First-principles data

Calculations on intermetallic HfZr₂Ga₂ (space group P4/mbm) with optB88-vdW yield a DOS within ~0.2 eV of E_F of 1.117 states/eV per atom.
Calculations on the (100) surface of BaAg2GeS4 (space group I222) (10.0 Å film) with optB86b-vdW (remark: doubtful: a label or description may not fit the structure that was computed) yield a CBM depth below vacuum of 4.22 eV.
Calculations on a neutral manganese-on-palladium antisite defect in intermetallic MnPdCu₄ (space group F4̄3m) (24-atom cell) with HSE06 yield a DOS within ~0.4 eV of E_F of 0.302 states/eV per atom, a DOS spin polarization near E_F of -15.16 %, a total spin magnetic moment of the cell of 23.15 μB and a maximum local spin moment of 4.505 μB.
With HSE06, we obtain for the (100) surface of Pt2Ni2Cu5Al (space group C2) (8.4 Å film) (remark: doubtful: it includes the strain energy of another functional's geometry) a surface energy σ of 1.51 J/m2.
Calculations on bismuth incorporated on the tellurium sublattice (site 5 of 6) in Hf1 Mo3 Se2 Te6 (space group P3m1) (1 in 24) with HSE12s yield a DOS within ~0.4 eV of E_F of 0.224 states/eV per atom.
Calculations on B3 Ca1 Co4 Ga1 Sr1 (space group C2) with AM05 yield a DOS within ~0.4 eV of E_F of 0.365 states/eV per atom.
With HSE06, we obtain for a (100)-oriented surface of zirconium tin oxide ZrSnO₄ (space group I4̄m2) (4.0 Å film) an average nearest-neighbor distance of 1.979 angstrom, a film thickness (nucleus to nucleus) of 3.375 angstrom and a separation of the closest pair of atoms of 1.918 angstrom.
Calculations on a (010)-oriented surface of zirconium niobium nickel phosphide ZrNbNiP (space group P2₁/m) (3.6 Å film) with TM yield a work function of 3.46 eV.